First-principles data

When Cu2MgIn2S5 in Cm is calculated with r2SCAN, the calculated least direct gap is 0.42 eV.